Calculated properties

## HgCdSe2 (P-4m2)
r2SCAN+rVV10 results
electron mass (in the ab plane): 0.029 m_e
electron mass (along c): 0.030 m_e

## SiO2 (C2221)
DFT-r2SCAN results
electron mass (along a): 0.56 m_e
electron mass (along b): 0.56 m_e
electron mass (along c): 0.56 m_e
expt.: SiO2 (amorphous): electron mass 0.5 m_e (film, tunnelling effective mass, thermally grown thin oxide, Fowler-Nordheim tunnelling)

## Fe2OF3 (Pmn21)
r2SCAN+U results
electron mass (along c): 12 m_e
electron mass (along a): 13 m_e

## Ruddlesden–Popper NaPrTiO4
DFT-r2SCAN results
electron mass (in the ab plane): 0.61 m_e

## Cs4RbNaBi2 (P-6m2)
r2SCAN+rVV10 results
electron mass (in the ab plane): 0.15 m_e
electron mass (along c): 0.17 m_e

## CaAlPaO5 (C2/c)
DFT-r2SCAN results
electron mass (along c): 13 m_e

## KCuCl2 (R-3m)
r2SCAN+rVV10 results
electron mass (in the ab plane): 0.85 m_e
electron mass (along c): 0.45 m_e

## Cu6TaVSe8 (P-4m2)
DFT-r2SCAN results
electron mass (in the ab plane): 1.8 m_e
electron mass (along c): 1.6 m_e

## Ac2Hg3O6 (C2/m)
DFT-r2SCAN results
electron mass (along c): 0.29 m_e
electron mass (along b): 0.76 m_e
electron mass (along a): 1.2 m_e

## Ta3SeCl7 (P3m1)
r2SCAN+rVV10 results
electron mass (in the ab plane): 5.2 m_e
electron mass (along c): 1.5 m_e

## AlWReO8 (P3m1)
r2SCAN+rVV10 results
electron mass (in the ab plane): 7.5 m_e
electron mass (along c): 7.3 m_e

## tetradymite Bi2Te2S
r2SCAN+rVV10 results
electron mass (in the ab plane): 0.10 m_e
electron mass (along c): 0.26 m_e

## γ-CaP2O6 (Cc)
DFT-r2SCAN results
electron mass (at 14° from a): 0.57 m_e
electron mass (across that direction): 0.56 m_e

## KNa2CeCl8 (P2/m)
r2SCAN+rVV10 results
electron mass (along a): 0.18 m_e

## SrGeF6 (R-3m)
DFT-r2SCAN results
electron mass (in the ab plane): 0.61 m_e
electron mass (along c): 0.59 m_e

## hexagonal TmMnO3 (P63cm)
r2SCAN+U results
electron mass (in the ab plane): 0.73 m_e
electron mass (along c): 14 m_e

## Li4PaS4 (C2/m)
DFT-r2SCAN results
electron mass (along b): 3.2 m_e

## CuPtCl4 (C2/c)
r2SCAN+rVV10 results
electron mass (at 2° from c): 3.9 m_e
electron mass (along b): 16 m_e
electron mass (at 2° from the normal to the bc plane): 22 m_e

## NiH3IO6·6H2O (Pc)
r2SCAN+rVV10 results
electron mass (at 4° from a): 0.62 m_e
electron mass (at 4° from the normal to the ab plane): 1.0 m_e
electron mass (along b): 1.1 m_e

## LiCO2Br (Pmmn)
r2SCAN+rVV10 results
electron mass (along c): 0.46 m_e
electron mass (along a): 0.50 m_e
electron mass (along b): 0.65 m_e

## La2CdGeO6 (R-3)
DFT-r2SCAN results
electron mass (in the ab plane): 0.60 m_e
electron mass (along c): 0.48 m_e

## CaGeN2 (I-42d)
DFT-r2SCAN results
electron mass (in the ab plane): 0.35 m_e
electron mass (along c): 0.29 m_e

## C15H11Cl2NO4 (P-1)
r2SCAN+rVV10 results
electron mass (at 9° from b): 12 m_e
electron mass (at 11° from the normal to the bc plane): 20 m_e

## Rb2PuTa3O12 (R-3m)
DFT-r2SCAN results
electron mass (in the ab plane): 2.5 m_e
electron mass (along c): 1.4 m_e

## UCl3·6H2O (P2/c)
r2SCAN+rVV10 results
electron mass (at 12° from the normal to the bc plane): 0.55 m_e
electron mass (along b): 0.66 m_e
electron mass (at 12° from c): 0.69 m_e

## Ba3In2Te6 (C2/c)
r2SCAN+rVV10 results
electron mass (along b): 0.44 m_e
electron mass (at 15° from [101]): 0.70 m_e
electron mass (at 14° from [10−1]): 3.7 m_e

## MoC3OS2Cl7 (Pc)
r2SCAN+U+rVV10 results
electron mass (at 20° from a): 3.4 m_e
electron mass (at 20° from the normal to the ab plane): 5.5 m_e
electron mass (along b): 18 m_e

## Rb3ScV2O8 (P-3m1)
DFT-r2SCAN results
electron mass (in the ab plane): 1.2 m_e
electron mass (along c): 3.8 m_e

## C14H13N3O3S (P21)
r2SCAN+rVV10 results
electron mass (along b): 1.9 m_e
electron mass (along a): 26 m_e

## Tl2Rh2SnS6 (P-31m)
DFT-r2SCAN results
electron mass (in the ab plane): 0.39 m_e
electron mass (along c): 0.31 m_e

## K3CaMn2Cl9 (P-3m1)
r2SCAN+U+rVV10 results
electron mass (in the ab plane): 4.2 m_e
electron mass (along c): 31 m_e

## Cu2NiGeO4 (P2/m)
r2SCAN+U results
electron mass (normal to the ab plane): 0.48 m_e
electron mass (along b): 0.61 m_e
electron mass (along a): 0.72 m_e